Formula	Symmetry	Functional	V/N [Å³ per atom]
TiZrAgS4	Imm2	r2SCAN meta-GGA	20.9